Calculated properties

NiAuBi₃ (P2₁/m) was studied in PBEsol, where its K0 equals 60 GPa.
Hf2Ag (I4/mmm) was studied in PBEsol, where its K0 equals 125 GPa.
Zr₂GeTe (P6₃/mmc) was studied in r2SCAN+rVV10, where its K0 equals 89 GPa.
Within r2SCAN+U, Li2Mn2Si2O7 (Ama2) is found to have a K0 of 103 GPa.